First-principles data

Zinc at the gallium position in h-GaTe (substituted fraction x = 1/16) was studied in DFT-LDA, where its electronic DOS in a window of about ±0.4 eV centered on the Fermi energy equals 0.095 states/eV per atom. Within rev-vdW-DF2, chromium at the platinum position (next to 2 S and 4 Se) in monoclinic ordered PtS0.5Se1.5 (space group Pm, No. 6) (substituted fraction x = 1/8) is found to have an electronic DOS in a window of about ±0.4 eV centered on the Fermi energy of 0.217 states/eV per atom, a spin polarization near the Fermi level of 9.16 %, a net spin magnetic moment per cell of 2.828 Bohr magnetons and a largest atomic spin magnetic moment of 2.729 Bohr magnetons.